Computed values

| Crystal | Symmetry | System | Theory | Calculated energy gap [eV] |
|---|---|---|---|---|
| BrF2NaSn | No. 11 | (0 0 1)-oriented surface, t_film = 7.7 Å | LDA | 3.34 |
| In6NiRh5 | No. 10 | - | HSEsol | 0.00 |
| Pd3Ta | No. 11 | (0 0 1)-oriented surface, t_film = 9.0 Å | HSE06 | 0.00 |
| Al2Ca2O5 | No. 46 | - | LDA | 3.68 |
| Ca2CdO3 | No. 71 | - | HSE06 | 3.58 |
| CrN3Zr2 | No. 71 | (0 1 0)-oriented surface, t_film = 4.5 Å | HISS | 0.00 |
| YPt2Al | R-3m | (11-20) surface, 6.5 Å film | HSE06 | 0.00 |
| Ge3Nb2Si3Ti | No. 5 | - | HSE06 | 0.00 |
| Cu4Hf2Ni3 | No. 12 | (0 0 1)-oriented surface, t_film = 12.0 Å | SG4 | 0.00 |
| W2Mo3S5Se5 | Cm | sheet, 1 layer | vdW-DF2 | 1.59 |
| Au4Sc | No. 87 | (0 0 1)-oriented surface, t_film = 6.0 Å | HSE06 | 0.00 |
| ordered Sc0.5In0.5N | No. 156 | (11-20)-oriented surface, t_film = 3.6 Å | N12 | 1.49 |
| YNi2Zn | Pmma | (001) surface, 19.6 Å film | LDA | 0.00 |
| CaIn7Pd2 | No. 139 | (1 0 0)-oriented surface, t_film = 9.2 Å | HSE12 | 0.00 |
| AlGaIn2Sc8 | No. 44 | - | r2SCAN+SOC | 0.00 |
| HfIr2Y | No. 123 | (1 1 0)-oriented surface, t_film = 6.8 Å | PBEsol | 0.00 |